1. cubic nickel monoaluminide (space group Pm$\bar{3}$m), Cu on one Ni site paired with O displaced from the center of a second, vacant Ni site, CsCl structure, 108-atom host supercell, relaxed distance 3.30 Å, ideal site distance 4.05 Å, 2 common host neighbors, O with 4 Al and 1 Ni neighbors: DFT (r2SCAN) shortest O-Al interatomic distance 1.96 Å, displacement of O from the ideal lattice site 1.17 Å